Computed values

formula  system  method  remark  ¹¹⁵In quadrupole coupling C_Q (eQV_zz/h) [MHz]
amorphous InGaZnO4  In atom (bonded to 5 O; to 6 O without the defect; 3.93 Å from the defect) at an O vacancy holding one H (charge -1; as H on metal; the missing O was bonded to 2 Ga and 1 Zn; nearest metals Zn at 1.6 Å, Ga at 1.8 Å, Ga at 1.9 Å, Zn at 3.2 Å and In at 3.3 Å)  LAK on r²SCAN geometries  such values missed their lab check, which had only other elements; a learned potential made the glass; it may ionize in a larger cell; metals trap two of the electrons, and in HSE06 such forms are almost never as stable as charge +1  224